Q: What does r2SCAN give for CsLi$_2$TeCl [I4mm]?
A: The cell volume per atom is 29.4 Å³/atom.

As measured, PbSe (Fm-3m) has a band gap of 0.26 eV (NaCl type, at L).
Task: estimate the HSE06 result for clausthalite (lead selenide).
Answer: computed energy gap 0.78 eV

Q: What does MS2 give for MgTiAuZn [F-43m]?
A: The cell volume per atom is 16.3 Å³/atom.

Task: estimate the rVV10 result for LaCdSi [Cmcm].
Answer: density of states within about 0.4 eV of the Fermi energy 0.635 states/eV per atom